Simulation summary

HSE06 (relaxed in HSE06) predicts that V_O defect in amorphous Sn-Zn oxide, Sn/Zn = 2/1 (no. of sampled sites that can trap electrons: 12, Fermi level position: CBM) (remark: a learned potential made the glass; not checked against measurements) has a share of sites whose stable charge is +2 of 83 % and a share of sites whose stable charge is 0 of 17 %.
DD-PBE0 predicts that V_O in a-In-Sn-Zn-O (In:Sn:Zn = 4:1:1) (no. of sampled sites that can trap electrons: 21, Fermi level position: CBM) (remark: a learned potential made the glass; not checked against measurements) has a share of sites whose stable charge is +2 of 90 % and a share of sites whose stable charge is 0 of 10 %.